trigonal NaLiBe2Bi2 (P-3m1, #164) by DFT (PBEsol) → harmonic mean of the directional hole effective masses 0.145 m_0, Voigt–Reuss–Hill shear modulus 14.25 GPa, VRH Young's modulus 37.52 GPa, elastic modulus C11 102.2 GPa, elastic modulus C12 22.44 GPa
MgZn4S3Te2 (R3m) by AM05 → harmonic mean of the directional hole effective masses 0.344 m_0